Relaxed structures from a DFT study of SiH3Cl adsorbed on Ni-terminated δ-Ni2Si(100) (axes b < a < c) precovered with 2.9 CH2CHCH2 per nm²

They can include metastable forms and reference structures, such as a clean host or a free molecule. Learned potentials proposed many of the starting structures, and made any amorphous part.

A slab (C9ClH18Ni48Si25), relaxed in rev-vdW-DF2 with the first 32 atoms held:
101
Lattice="10.2355 0 0 -0.551 10.2207 0 0 0 25" pbc="T T F"
Ni 0.311 1.679 6
Ni 7.85 4.234 6
Ni 5.154 6.789 6
Ni 2.457 9.344 6
Ni 4.737 0.949 6.646
Ni 2.041 3.504 6.646
Ni 9.58 6.059 6.646
Ni 6.883 8.614 6.646
Si 9.008 0.055 6.872
Si 6.311 2.61 6.872
Si 3.615 5.165 6.872
Si 0.918 7.72 6.872
Si 2.542 1.332 7.232
Si -0.155 3.887 7.232
Si 7.384 6.443 7.232
Si 4.687 8.998 7.232
Ni 8.507 2.226 7.459
Ni 5.81 4.782 7.459
Ni 3.114 7.337 7.459
Ni 0.417 9.892 7.459
Ni 6.777 0.401 8.104
Ni 4.081 2.956 8.104
Ni 1.384 5.511 8.104
Ni 8.923 8.067 8.104
Ni 0.762 2.154 8.508
Ni 8.3 4.709 8.508
Ni 5.604 7.264 8.508
Ni 2.907 9.819 8.508
Ni 9.268 0.329 9.154
Ni 6.571 2.884 9.154
Ni 3.874 5.439 9.154
Ni 1.178 7.994 9.154
Si 9.831 6.33 9.245
Si 5.006 1.217 9.34
Si 2.306 3.777 9.333
Si 7.138 8.899 9.354
Si 0.662 10.155 9.73
Si 8.745 2.467 9.766
Si 6.059 5.027 9.762
Si 3.347 7.596 9.771
Ni 2.8 1.6 9.908
Ni 0.071 4.118 9.884
Ni 7.623 6.708 9.899
Ni 4.937 9.256 9.97
Ni 1.751 5.902 10.514
Ni 4.547 3.418 10.626
Ni 9.356 8.604 10.632
Ni 7.274 0.887 10.659
Ni 0.344 1.665 10.986
Ni 5.177 6.758 11.047
Ni 7.796 4.147 11.13
Ni 2.422 9.431 11.06
Ni 9.515 6.001 11.419
Ni 4.746 0.92 11.569
Ni 1.998 3.463 11.569
Ni 6.821 8.543 11.593
Si 0.851 7.767 11.999
Si 6.326 2.527 12.147
Si 3.51 5.101 12.075
Ni 3.027 7.282 12.095
Si 2.56 1.314 12.22
Si -0.192 3.865 12.18
Si 7.321 6.359 12.189
Si 8.346 10.115 12.181
Si 4.612 8.937 12.332
Ni 5.735 4.734 12.534
Ni 8.642 2.141 12.568
Ni 0.355 9.98 12.624
Ni 1.217 5.579 12.895
Ni 8.941 7.84 12.944
Ni 6.748 0.399 13.019
Ni 4.054 2.917 13.016
C 4.436 8.724 14.284
C 9.647 2.057 14.392
H 1.301 5.472 14.414
H 0.185 2.826 14.516
C 5.46 4.835 14.543
Si -0.092 6.624 14.47
H 8.733 7.812 14.45
C 1.265 0.32 14.601
C 10.152 0.706 14.564
H 5.055 7.866 14.582
H 3.397 8.587 14.617
H 2.017 1.097 14.74
H 4.729 5.63 14.738
C 5.027 10.028 14.696
H 4.876 0.632 14.839
C 5.008 3.496 14.848
H 8.869 10.159 14.819
H 6.473 5.074 14.886
H 8.77 2.289 15.01
C 3.672 3.088 15.014
H 0.963 9.559 15.017
C 6.365 10.2 15.035
H 5.797 2.763 15.053
H 2.879 3.834 15.115
H 6.997 9.316 15.162
H 7.236 0.888 15.548
H 3.488 2.137 15.519
H 0.631 7.444 15.493
Cl 8.998 5.298 15.669

A slab (C9ClH18Ni48Si25), relaxed in rev-vdW-DF2 with the first 32 atoms held:
101
Lattice="10.2355 0 0 -0.551 10.2207 0 0 0 25" pbc="T T F"
Ni 0.311 1.679 6
Ni 7.85 4.234 6
Ni 5.154 6.789 6
Ni 2.457 9.344 6
Ni 4.737 0.949 6.646
Ni 2.041 3.504 6.646
Ni 9.58 6.059 6.646
Ni 6.883 8.614 6.646
Si 9.008 0.055 6.872
Si 6.311 2.61 6.872
Si 3.615 5.165 6.872
Si 0.918 7.72 6.872
Si 2.542 1.332 7.232
Si -0.155 3.887 7.232
Si 7.384 6.443 7.232
Si 4.687 8.998 7.232
Ni 8.507 2.226 7.459
Ni 5.81 4.782 7.459
Ni 3.114 7.337 7.459
Ni 0.417 9.892 7.459
Ni 6.777 0.401 8.104
Ni 4.081 2.956 8.104
Ni 1.384 5.511 8.104
Ni 8.923 8.067 8.104
Ni 0.762 2.154 8.508
Ni 8.3 4.709 8.508
Ni 5.604 7.264 8.508
Ni 2.907 9.819 8.508
Ni 9.268 0.329 9.154
Ni 6.571 2.884 9.154
Ni 3.874 5.439 9.154
Ni 1.178 7.994 9.154
Si 4.963 1.216 9.288
Si 7.149 8.875 9.325
Si 2.296 3.758 9.363
Si 9.833 6.333 9.352
Si 8.765 2.501 9.691
Si 6.066 5.051 9.727
Si 3.367 7.591 9.737
Si 0.632 10.15 9.802
Ni 0.114 4.16 9.943
Ni 4.95 9.269 9.889
Ni 2.727 1.549 10.034
Ni 7.625 6.696 9.994
Ni 4.451 3.374 10.494
Ni 7.284 0.857 10.59
Ni 1.851 5.986 10.612
Ni 9.341 8.531 10.588
Ni 7.985 4.213 11.037
Ni 5.17 6.899 11.036
Ni 2.548 9.318 11.021
Ni 0.171 1.796 11.126
Ni 4.736 0.929 11.519
Ni 2.045 3.473 11.64
Ni 9.557 6.064 11.599
Ni 6.918 8.628 11.573
Si 6.342 2.579 11.838
Ni 5.843 4.791 12.001
Si 3.605 5.135 12.026
Si 0.903 7.702 12.005
Si 8.976 0.085 12.197
Si 4.701 8.991 12.208
Ni 0.464 9.946 12.183
Si -0.139 3.903 12.305
Si 2.663 1.398 12.438
Si 7.368 6.466 12.384
Ni 3.122 7.324 12.524
Ni 8.462 2.318 12.787
Ni 4.275 3.034 12.879
Ni 6.742 0.399 12.953
Ni 1.396 5.52 13.001
Ni 9.03 8.141 12.978
H 0.883 9.934 14.101
C 2.184 0.547 14.165
H 8.286 3.033 14.209
C 7.22 6.444 14.342
H 3.149 0.068 14.405
H 6.308 0.216 14.427
C 3.175 7.09 14.539
Si 7.143 1.801 14.587
H 6.344 7.055 14.608
H 7.104 5.421 14.73
C 8.516 7.075 14.723
H 4.03 6.436 14.753
C 1.871 6.523 14.824
H 9.343 6.382 14.891
H 3.32 8.114 14.906
Cl 5.315 2.962 15.017
C 1.578 5.157 14.991
H 1.07 7.248 15.008
C 8.695 8.425 15.006
H 2.393 4.439 15.106
H 7.827 9.08 15.119
C 1.756 1.531 15.186
H 9.944 0.999 15.303
H 0.626 4.857 15.435
H 9.618 8.766 15.481
H 2.54 2.201 15.553
C 0.508 1.654 15.654
H 7.595 1.578 15.99
H 0.246 2.404 16.401

A slab (C9ClH18Ni48Si25), relaxed in rev-vdW-DF2 with the first 32 atoms held:
101
Lattice="10.2355 0 0 -0.551 10.2207 0 0 0 25" pbc="T T F"
Ni 0.311 1.679 6
Ni 7.85 4.234 6
Ni 5.154 6.789 6
Ni 2.457 9.344 6
Ni 4.737 0.949 6.646
Ni 2.041 3.504 6.646
Ni 9.58 6.059 6.646
Ni 6.883 8.614 6.646
Si 9.008 0.055 6.872
Si 6.311 2.61 6.872
Si 3.615 5.165 6.872
Si 0.918 7.72 6.872
Si 2.542 1.332 7.232
Si -0.155 3.887 7.232
Si 7.384 6.443 7.232
Si 4.687 8.998 7.232
Ni 8.507 2.226 7.459
Ni 5.81 4.782 7.459
Ni 3.114 7.337 7.459
Ni 0.417 9.892 7.459
Ni 6.777 0.401 8.104
Ni 4.081 2.956 8.104
Ni 1.384 5.511 8.104
Ni 8.923 8.067 8.104
Ni 0.762 2.154 8.508
Ni 8.3 4.709 8.508
Ni 5.604 7.264 8.508
Ni 2.907 9.819 8.508
Ni 9.268 0.329 9.154
Ni 6.571 2.884 9.154
Ni 3.874 5.439 9.154
Ni 1.178 7.994 9.154
Si 9.835 6.326 9.224
Si 5.001 1.227 9.337
Si 2.308 3.782 9.328
Si 7.145 8.894 9.315
Si 3.358 7.6 9.74
Si 0.662 10.157 9.737
Si 8.75 2.471 9.77
Si 6.037 5.039 9.774
Ni 2.787 1.601 9.913
Ni 0.095 4.126 9.883
Ni 7.611 6.701 9.874
Ni 4.941 9.255 9.909
Ni 7.244 0.849 10.62
Ni 4.505 3.443 10.62
Ni 1.854 5.984 10.605
Ni 9.369 8.555 10.598
Ni 2.452 9.356 10.987
Ni 0.282 1.597 11.12
Ni 7.748 4.133 11.136
Ni 5.057 6.766 11.115
Ni 9.481 5.956 11.376
Ni 6.882 8.538 11.534
Ni 4.709 0.902 11.557
Ni 1.979 3.498 11.554
Si 0.859 7.669 11.923
Si 6.237 2.526 12.073
Si 8.466 10.12 12.13
Si 2.506 1.328 12.205
Si 9.977 3.784 12.162
Si 3.452 5.172 12.162
Si 7.279 6.336 12.152
Si 4.684 8.951 12.206
Ni 8.451 2.099 12.565
Ni 5.677 4.737 12.551
Ni 3.02 7.406 12.609
Ni 0.474 9.818 12.616
Ni 1.103 5.526 12.926
Ni 8.937 7.786 12.921
Ni 6.748 0.291 12.996
Ni 4.003 2.915 12.998
H 3.038 10.067 14.314
H 0.955 5.238 14.424
Si 9.671 6.173 14.392
H 8.599 7.625 14.405
C 2.305 9.28 14.533
C 8.28 1.897 14.6
C 5.381 4.75 14.575
H 8.672 5.093 14.644
C 2.836 7.963 14.619
C 0.964 9.709 14.656
C 7.809 0.541 14.812
H 4.722 5.603 14.775
H 1.376 0.546 14.914
H 9.329 2.059 14.876
H 7.627 2.712 14.93
C 4.832 3.442 14.869
H 6.407 4.905 14.933
H 3.891 7.919 14.916
H 8.043 9.999 14.876
C 6.488 0.09 15.002
C 3.473 3.087 14.969
H 2.7 3.857 15.025
H 5.565 2.67 15.115
H 2.215 7.204 15.097
H 0.251 9.032 15.129
H 5.685 0.775 15.283
H 5.801 9.279 15.332
H 3.22 2.126 15.424
Cl -0.077 6.718 16.402

A slab (C9ClH18Ni48Si25), relaxed in rev-vdW-DF2 with the first 32 atoms held:
101
Lattice="10.2355 0 0 -0.551 10.2207 0 0 0 25" pbc="T T F"
Ni 0.311 1.679 6
Ni 7.85 4.234 6
Ni 5.154 6.789 6
Ni 2.457 9.344 6
Ni 4.737 0.949 6.646
Ni 2.041 3.504 6.646
Ni 9.58 6.059 6.646
Ni 6.883 8.614 6.646
Si 9.008 0.055 6.872
Si 6.311 2.61 6.872
Si 3.615 5.165 6.872
Si 0.918 7.72 6.872
Si 2.542 1.332 7.232
Si -0.155 3.887 7.232
Si 7.384 6.443 7.232
Si 4.687 8.998 7.232
Ni 8.507 2.226 7.459
Ni 5.81 4.782 7.459
Ni 3.114 7.337 7.459
Ni 0.417 9.892 7.459
Ni 6.777 0.401 8.104
Ni 4.081 2.956 8.104
Ni 1.384 5.511 8.104
Ni 8.923 8.067 8.104
Ni 0.762 2.154 8.508
Ni 8.3 4.709 8.508
Ni 5.604 7.264 8.508
Ni 2.907 9.819 8.508
Ni 9.268 0.329 9.154
Ni 6.571 2.884 9.154
Ni 3.874 5.439 9.154
Ni 1.178 7.994 9.154
Si 4.983 1.227 9.339
Si 2.299 3.769 9.346
Si 9.823 6.324 9.292
Si 7.143 8.871 9.35
Si 8.746 2.471 9.739
Si 6.034 5.027 9.794
Si 3.358 7.587 9.776
Si 0.659 10.156 9.758
Ni 0.076 4.134 9.909
Ni 4.95 9.274 9.916
Ni 2.777 1.595 9.98
Ni 7.606 6.67 9.969
Ni 1.803 5.917 10.543
Ni 9.313 8.479 10.522
Ni 7.248 0.867 10.625
Ni 4.477 3.435 10.597
Ni 0.293 1.751 11.046
Ni 7.889 4.19 11.04
Ni 5.246 6.908 10.995
Ni 2.564 9.423 11.031
Ni 9.516 6.015 11.507
Ni 4.731 0.959 11.579
Ni 2.001 3.489 11.599
Ni 6.92 8.62 11.62
Si 0.963 7.71 11.879
Si 6.284 2.594 12.009
Si 8.999 0.005 12.115
Ni 0.413 9.873 12.084
Si -0.176 3.885 12.236
Ni 5.763 4.818 12.213
Si 3.49 5.093 12.214
Ni 3.169 7.324 12.196
Si 4.733 9.021 12.268
Si 2.511 1.326 12.366
Si 7.389 6.49 12.376
Ni 8.5 2.207 12.547
Ni 1.259 5.627 12.93
Ni 9.11 8 12.925
Ni 6.774 0.427 13.023
Ni 4.148 2.969 12.987
H 5.983 4.84 14.016
C 6.708 5.713 14.076
C 2.339 1.246 14.327
H 1.471 5.589 14.431
H 7.635 5.27 14.472
Si 0.217 6.92 14.507
H 9.055 8.017 14.461
H 1.449 1.833 14.598
C 8.504 2.044 14.567
H 2.25 0.214 14.696
C 3.616 1.907 14.727
C 7.212 1.449 14.848
H 9.372 1.417 14.81
H 4.062 6.32 14.783
H 4.455 1.235 14.918
H 8.619 3.08 14.908
C 6.956 0.077 15.018
H 6.394 2.154 15.023
C 3.752 3.265 15.004
C 6.144 6.741 14.981
H 2.866 3.898 15.093
H 7.24 9.602 15.129
C 4.841 6.94 15.232
H 1.099 7.861 15.26
H 4.655 3.635 15.496
H 6.889 7.382 15.463
H 5.46 9.977 15.461
H 4.511 7.718 15.922
Cl 9.531 5.814 16.079

A slab (C9ClH18Ni48Si25), relaxed in rev-vdW-DF2 with the first 32 atoms held:
101
Lattice="10.2355 0 0 -0.551 10.2207 0 0 0 25" pbc="T T F"
Ni 0.311 1.679 6
Ni 7.85 4.234 6
Ni 5.154 6.789 6
Ni 2.457 9.344 6
Ni 4.737 0.949 6.646
Ni 2.041 3.504 6.646
Ni 9.58 6.059 6.646
Ni 6.883 8.614 6.646
Si 9.008 0.055 6.872
Si 6.311 2.61 6.872
Si 3.615 5.165 6.872
Si 0.918 7.72 6.872
Si 2.542 1.332 7.232
Si -0.155 3.887 7.232
Si 7.384 6.443 7.232
Si 4.687 8.998 7.232
Ni 8.507 2.226 7.459
Ni 5.81 4.782 7.459
Ni 3.114 7.337 7.459
Ni 0.417 9.892 7.459
Ni 6.777 0.401 8.104
Ni 4.081 2.956 8.104
Ni 1.384 5.511 8.104
Ni 8.923 8.067 8.104
Ni 0.762 2.154 8.508
Ni 8.3 4.709 8.508
Ni 5.604 7.264 8.508
Ni 2.907 9.819 8.508
Ni 9.268 0.329 9.154
Ni 6.571 2.884 9.154
Ni 3.874 5.439 9.154
Ni 1.178 7.994 9.154
Si 2.291 3.77 9.232
Si 5.004 1.22 9.336
Si 9.822 6.341 9.362
Si 7.148 8.875 9.354
Si 0.66 10.153 9.75
Si 8.738 2.475 9.755
Si 6.054 5.035 9.784
Si 3.347 7.592 9.777
Ni 2.789 1.575 9.886
Ni 0.062 4.139 9.886
Ni 4.941 9.264 9.924
Ni 7.63 6.697 9.992
Ni 1.768 5.945 10.543
Ni 7.232 0.876 10.623
Ni 4.508 3.389 10.557
Ni 9.41 8.556 10.621
Ni 7.88 4.223 11.043
Ni 5.22 6.874 10.992
Ni 0.231 1.621 11.104
Ni 2.449 9.378 11.053
Ni 1.952 3.428 11.4
Ni 4.707 0.912 11.573
Ni 9.526 6.015 11.614
Ni 6.917 8.608 11.604
Si 3.57 5.133 11.901
Si 0.895 7.612 12.046
Si 8.985 0.017 12.093
Si 6.2 2.561 12.073
Si 2.485 1.296 12.171
Si 10.02 3.837 12.186
Ni 5.768 4.764 12.239
Ni 3.117 7.321 12.232
Si 4.732 8.97 12.268
Si 7.359 6.49 12.428
Ni 8.422 2.22 12.546
Ni 0.433 9.853 12.54
Ni 3.86 2.995 12.904
Ni 1.444 5.314 12.905
Ni 6.75 0.394 13.018
Ni 8.989 8.065 13.017
H 5.763 4.982 14.124
C 6.472 5.861 14.145
H 3.806 2.75 14.404
Si 2.332 3.807 14.414
H 1.242 5.25 14.419
H 3.761 6.551 14.497
C 8.168 2.277 14.56
C 0.509 9.829 14.567
H 7.37 5.512 14.679
H 0.924 7.719 14.705
C 0.11 8.453 14.73
H 7.505 3.128 14.764
C 5.827 7.021 14.786
C 4.503 7.275 14.837
H 1.557 10.04 14.809
H 0.372 0.379 14.934
C 7.617 0.972 14.866
H 9.192 2.439 14.921
H 1.338 2.786 14.865
C 6.258 0.637 14.988
H 5.499 1.422 15.042
C 9.059 7.954 15.032
H 8.349 0.195 15.103
H 6.511 7.763 15.202
H 4.117 8.159 15.348
H 8.995 6.921 15.383
H 8.313 8.634 15.449
H 5.443 9.906 15.451
Cl 3.089 4.53 16.265

A slab (C9ClH18Ni48Si25), relaxed in rev-vdW-DF2 with the first 32 atoms held:
101
Lattice="10.2355 0 0 -0.551 10.2207 0 0 0 25" pbc="T T F"
Ni 0.311 1.679 6
Ni 7.85 4.234 6
Ni 5.154 6.789 6
Ni 2.457 9.344 6
Ni 4.737 0.949 6.646
Ni 2.041 3.504 6.646
Ni 9.58 6.059 6.646
Ni 6.883 8.614 6.646
Si 9.008 0.055 6.872
Si 6.311 2.61 6.872
Si 3.615 5.165 6.872
Si 0.918 7.72 6.872
Si 2.542 1.332 7.232
Si -0.155 3.887 7.232
Si 7.384 6.443 7.232
Si 4.687 8.998 7.232
Ni 8.507 2.226 7.459
Ni 5.81 4.782 7.459
Ni 3.114 7.337 7.459
Ni 0.417 9.892 7.459
Ni 6.777 0.401 8.104
Ni 4.081 2.956 8.104
Ni 1.384 5.511 8.104
Ni 8.923 8.067 8.104
Ni 0.762 2.154 8.508
Ni 8.3 4.709 8.508
Ni 5.604 7.264 8.508
Ni 2.907 9.819 8.508
Ni 9.268 0.329 9.154
Ni 6.571 2.884 9.154
Ni 3.874 5.439 9.154
Ni 1.178 7.994 9.154
Si 4.988 1.21 9.236
Si 2.298 3.778 9.317
Si 9.836 6.332 9.331
Si 7.138 8.884 9.314
Si 8.75 2.484 9.775
Si 6.043 5.038 9.784
Si 3.348 7.589 9.751
Si 0.656 10.139 9.754
Ni 2.769 1.579 9.882
Ni 0.098 4.151 9.923
Ni 7.628 6.708 9.925
Ni 4.92 9.236 9.904
Ni 7.185 0.839 10.517
Ni 4.492 3.378 10.561
Ni 1.86 5.971 10.621
Ni 9.359 8.559 10.614
Ni 7.914 4.313 11.042
Ni 0.347 1.663 11.057
Ni 5.115 6.826 11.085
Ni 2.408 9.293 11.112
Ni 4.687 0.897 11.419
Ni 2.034 3.454 11.545
Ni 6.839 8.611 11.545
Ni 9.589 6.068 11.568
Si 6.27 2.571 11.982
Si 0.878 7.682 12.042
Si 8.904 0.028 12.063
Si 3.586 5.053 12.088
Si 2.514 1.278 12.178
Ni 8.486 2.231 12.209
Si -0.149 3.884 12.249
Ni 5.81 4.768 12.236
Si 7.38 6.458 12.248
Si 4.628 8.969 12.208
Ni 0.349 9.873 12.535
Ni 3.071 7.275 12.565
Ni 6.633 0.452 12.896
Ni 4.131 2.797 12.96
Ni 1.377 5.445 13.001
Ni 8.858 8.08 13.007
C 0.076 9.902 14.55
C 2.861 7.168 14.593
H 0.024 0.581 14.725
H 3.895 0.699 14.712
C 6.045 0.958 14.741
C 4.679 1.465 14.759
C 2.429 5.803 14.812
H 3.246 5.079 14.883
H 3.899 7.361 14.893
H 2.176 7.968 14.892
C 9.674 8.638 14.871
H 1.102 9.999 14.93
C 4.275 2.786 14.994
C 1.126 5.297 15.003
C 8.294 8.389 14.958
H 7.588 9.222 14.973
H 6.786 1.683 15.106
H 0.11 7.823 15.151
H 3.239 2.956 15.303
H 5.014 3.52 15.33
H 1.033 4.259 15.331
H 0.283 5.94 15.263
H 5.58 10.207 15.253
H 7.952 7.46 15.417
Cl 7.676 4.631 15.563
H 9.375 2.32 15.979
Si 8.617 3.282 16.825
H 7.577 2.58 17.621
H 9.541 4.038 17.711

A slab (C9ClH18Ni48Si25), relaxed in rev-vdW-DF2 with the first 32 atoms held:
101
Lattice="10.2355 0 0 -0.551 10.2207 0 0 0 27.5" pbc="T T F"
Ni 0.311 1.679 6
Ni 7.85 4.234 6
Ni 5.154 6.789 6
Ni 2.457 9.344 6
Ni 4.737 0.949 6.646
Ni 2.041 3.504 6.646
Ni 9.58 6.059 6.646
Ni 6.883 8.614 6.646
Si 9.008 0.055 6.872
Si 6.311 2.61 6.872
Si 3.615 5.165 6.872
Si 0.918 7.72 6.872
Si 2.542 1.332 7.232
Si -0.155 3.887 7.232
Si 7.384 6.443 7.232
Si 4.687 8.998 7.232
Ni 8.507 2.226 7.459
Ni 5.81 4.782 7.459
Ni 3.114 7.337 7.459
Ni 0.417 9.892 7.459
Ni 6.777 0.401 8.104
Ni 4.081 2.956 8.104
Ni 1.384 5.511 8.104
Ni 8.923 8.067 8.104
Ni 0.762 2.154 8.508
Ni 8.3 4.709 8.508
Ni 5.604 7.264 8.508
Ni 2.907 9.819 8.508
Ni 9.268 0.329 9.154
Ni 6.571 2.884 9.154
Ni 3.874 5.439 9.154
Ni 1.178 7.994 9.154
Si 4.987 1.21 9.239
Si 2.299 3.777 9.319
Si 9.836 6.332 9.329
Si 7.137 8.885 9.316
Si 8.751 2.483 9.776
Si 6.044 5.038 9.785
Si 3.347 7.589 9.753
Si 0.656 10.14 9.753
Ni 2.769 1.578 9.889
Ni 0.099 4.15 9.922
Ni 7.628 6.709 9.927
Ni 4.919 9.236 9.907
Ni 7.187 0.84 10.518
Ni 4.494 3.38 10.561
Ni 1.86 5.968 10.621
Ni 9.358 8.563 10.615
Ni 7.918 4.314 11.042
Ni 0.35 1.663 11.059
Ni 5.114 6.827 11.087
Ni 2.407 9.298 11.114
Ni 4.69 0.899 11.426
Ni 2.04 3.455 11.548
Ni 6.841 8.612 11.547
Ni 9.593 6.067 11.564
Si 6.272 2.572 11.981
Si 0.879 7.686 12.037
Si 8.905 0.03 12.068
Si 3.59 5.057 12.092
Si 2.518 1.281 12.191
Ni 8.488 2.234 12.211
Si -0.143 3.883 12.247
Ni 5.816 4.77 12.239
Si 4.631 8.972 12.214
Si 7.381 6.458 12.251
Ni 0.347 9.875 12.542
Ni 3.068 7.275 12.565
Ni 6.645 0.456 12.899
Ni 4.14 2.807 12.964
Ni 1.376 5.446 13.003
Ni 8.862 8.072 13.005
C 2.825 7.14 14.592
C 0.024 9.896 14.558
H 10.181 0.557 14.727
H 3.947 0.715 14.737
C 6.097 0.98 14.755
C 4.732 1.481 14.778
C 2.378 5.78 14.826
H 3.188 5.052 14.91
H 3.866 7.324 14.888
H 2.151 7.951 14.884
C 9.664 8.612 14.877
H 1.048 10.023 14.935
C 4.327 2.805 14.996
C 1.069 5.285 15.004
C 8.294 8.307 14.962
H 7.552 9.106 14.996
H 6.845 1.7 15.118
H 0.129 7.82 15.149
H 0.228 5.938 15.243
H 6.186 0.004 15.258
H 3.295 2.975 15.322
H 5.068 3.54 15.322
H 0.954 4.252 15.338
H 7.992 7.355 15.405
Cl 9.358 2.326 17.006
H 1.441 0.744 17.76
Si 0.091 1.035 18.311
H 8.971 10.01 18.417
H 0.199 1.711 19.63

A slab (C9ClH18Ni48Si25), relaxed in rev-vdW-DF2 with the first 32 atoms held:
101
Lattice="10.2355 0 0 -0.551 10.2207 0 0 0 27.5" pbc="T T F"
Ni 0.311 1.679 6
Ni 7.85 4.234 6
Ni 5.154 6.789 6
Ni 2.457 9.344 6
Ni 4.737 0.949 6.646
Ni 2.041 3.504 6.646
Ni 9.58 6.059 6.646
Ni 6.883 8.614 6.646
Si 9.008 0.055 6.872
Si 6.311 2.61 6.872
Si 3.615 5.165 6.872
Si 0.918 7.72 6.872
Si 2.542 1.332 7.232
Si -0.155 3.887 7.232
Si 7.384 6.443 7.232
Si 4.687 8.998 7.232
Ni 8.507 2.226 7.459
Ni 5.81 4.782 7.459
Ni 3.114 7.337 7.459
Ni 0.417 9.892 7.459
Ni 6.777 0.401 8.104
Ni 4.081 2.956 8.104
Ni 1.384 5.511 8.104
Ni 8.923 8.067 8.104
Ni 0.762 2.154 8.508
Ni 8.3 4.709 8.508
Ni 5.604 7.264 8.508
Ni 2.907 9.819 8.508
Ni 9.268 0.329 9.154
Ni 6.571 2.884 9.154
Ni 3.874 5.439 9.154
Ni 1.178 7.994 9.154
Si 4.988 1.21 9.24
Si 2.298 3.777 9.316
Si 9.834 6.332 9.33
Si 7.137 8.884 9.319
Si 8.751 2.484 9.778
Si 6.044 5.041 9.783
Si 3.348 7.59 9.751
Si 0.657 10.14 9.754
Ni 2.77 1.579 9.887
Ni 0.099 4.152 9.919
Ni 7.627 6.709 9.935
Ni 4.919 9.236 9.91
Ni 7.185 0.838 10.518
Ni 4.491 3.382 10.557
Ni 1.86 5.971 10.623
Ni 9.36 8.561 10.615
Ni 7.918 4.316 11.041
Ni 0.353 1.665 11.057
Ni 5.109 6.829 11.089
Ni 2.407 9.294 11.115
Ni 4.689 0.898 11.427
Ni 2.04 3.458 11.547
Ni 9.591 6.073 11.567
Ni 6.839 8.611 11.554
Si 6.273 2.573 11.97
Si 0.88 7.689 12.043
Si 8.905 0.031 12.063
Si 3.587 5.056 12.102
Si 2.521 1.284 12.188
Ni 8.49 2.236 12.208
Si -0.143 3.885 12.241
Ni 5.814 4.77 12.23
Si 4.631 8.976 12.22
Si 7.384 6.456 12.267
Ni 0.35 9.881 12.542
Ni 3.069 7.273 12.575
Ni 6.648 0.469 12.908
Ni 4.141 2.812 12.958
Ni 1.369 5.45 13.005
Ni 8.862 8.084 13.013
C 2.806 7.133 14.599
C 0.055 9.952 14.555
H -0.012 0.623 14.719
H 3.993 0.74 14.77
C 6.137 1.044 14.765
C 4.763 1.52 14.793
C 2.339 5.781 14.839
H 3.134 5.04 14.944
H 3.848 7.3 14.903
H 2.145 7.958 14.883
C 9.676 8.676 14.874
H 1.077 10.067 14.942
C 4.336 2.842 14.986
C 1.017 5.316 15.001
C 8.301 8.398 14.958
H 7.578 9.215 14.975
H 6.877 1.784 15.099
H 0.183 5.984 15.217
H 0.127 7.878 15.161
H 6.248 0.076 15.278
H 3.301 2.993 15.311
H 5.061 3.601 15.291
H 0.872 4.286 15.339
H 7.979 7.466 15.425
Cl 7.628 4.559 16.361
Si 7.424 4.062 18.365
H 8.22 2.836 18.629
H 5.982 3.818 18.632
H 7.93 5.2 19.175

A slab (C9H15Ni48Si24), relaxed in rev-vdW-DF2 with the first 32 atoms held:
96
Lattice="10.2355 0 0 -0.551 10.2207 0 0 0 25" pbc="T T F"
Ni 0.311 1.679 6
Ni 7.85 4.234 6
Ni 5.154 6.789 6
Ni 2.457 9.344 6
Ni 4.737 0.949 6.646
Ni 2.041 3.504 6.646
Ni 9.58 6.059 6.646
Ni 6.883 8.614 6.646
Si 9.008 0.055 6.872
Si 6.311 2.61 6.872
Si 3.615 5.165 6.872
Si 0.918 7.72 6.872
Si 2.542 1.332 7.232
Si -0.155 3.887 7.232
Si 7.384 6.443 7.232
Si 4.687 8.998 7.232
Ni 8.507 2.226 7.459
Ni 5.81 4.782 7.459
Ni 3.114 7.337 7.459
Ni 0.417 9.892 7.459
Ni 6.777 0.401 8.104
Ni 4.081 2.956 8.104
Ni 1.384 5.511 8.104
Ni 8.923 8.067 8.104
Ni 0.762 2.154 8.508
Ni 8.3 4.709 8.508
Ni 5.604 7.264 8.508
Ni 2.907 9.819 8.508
Ni 9.268 0.329 9.154
Ni 6.571 2.884 9.154
Ni 3.874 5.439 9.154
Ni 1.178 7.994 9.154
Si 4.995 1.225 9.341
Si 2.294 3.768 9.319
Si 9.822 6.312 9.277
Si 7.133 8.88 9.312
Si 3.377 7.609 9.744
Si 8.754 2.478 9.763
Si 6.05 5.043 9.769
Si 0.672 10.175 9.751
Ni 2.793 1.608 9.949
Ni 0.08 4.125 9.932
Ni 7.612 6.686 9.926
Ni 4.947 9.266 9.935
Ni 1.854 5.948 10.504
Ni 9.334 8.556 10.497
Ni 7.237 0.872 10.61
Ni 4.535 3.443 10.611
Ni 2.483 9.374 11.013
Ni 0.306 1.649 11.115
Ni 7.816 4.185 11.088
Ni 5.107 6.801 11.098
Ni 9.531 6.002 11.499
Ni 4.73 0.937 11.578
Ni 2.008 3.508 11.566
Ni 6.89 8.571 11.555
Si 0.879 7.684 11.715
Si 6.274 2.568 12.038
Si 3.55 5.166 12.019
Si 8.459 10.207 12.009
Si 2.529 1.334 12.278
Si -0.182 3.882 12.269
Si 7.392 6.426 12.264
Si 4.679 8.976 12.257
Ni 5.774 4.781 12.512
Ni 3.029 7.376 12.498
Ni 0.456 9.822 12.489
Ni 8.479 2.17 12.552
Ni 1.345 5.604 12.877
Ni 9.021 8.033 12.874
Ni 6.775 0.332 12.986
Ni 4.035 2.982 12.993
C 2.059 7.045 14.375
C 0.221 8.828 14.362
C 5.545 4.849 14.527
C 8.297 1.892 14.579
H 1.275 6.231 14.57
H 9.664 8.025 14.567
C 1.554 8.364 14.579
H 4.937 5.74 14.724
C 7.767 0.559 14.81
C 4.93 3.57 14.828
H 9.351 2.01 14.863
H 7.678 2.734 14.908
H 6.573 4.953 14.898
H 2.978 6.821 14.929
H 2.274 9.109 14.938
H -0.027 9.748 14.907
H 7.963 9.985 14.9
C 6.426 0.164 14.982
C 3.559 3.279 14.958
H 2.823 4.083 15.02
H 5.629 2.767 15.073
H 5.638 0.881 15.219
H 5.684 9.361 15.311
H 3.264 2.337 15.426
